Simulation summary

Task: estimate the MS1 result for IrRuMoO$_6$ (space group P3m1, #156) (biaxially strained by -1.2% in the (0001) plane).
Answer: DOS near E$_F$ (about ±0.2 eV) 0.294 states/eV per atom, spin polarisation near the Fermi level -3.19 % and maximum site-projected spin moment 1.717 Bohr magnetons

Task: estimate the PET-MAD-S 1.6 (machine-learned potential) result for NiRh$_6$V$_5$ (space group Immm, #71).
Answer: mean atomic volume 13.3 Å^3/atom

Task: estimate the LDA result for AgV$_2$O$_6$ (space group P$\bar{1}$, #2).
Answer: net magnetic moment μ 0.09 Bohr magnetons per atom

Q: What does HSE06+D3(BJ) give for Sn3S3Se2Te (space group P3m1) (+0.8% biaxial strain in the (0001) plane) (remark: doubtful: the average over energy may be far from the value at the Fermi level itself, and can even change the other way)?
A: The DOS near E$_F$ (about ±0.2 eV) is 0.090 states/eV per atom.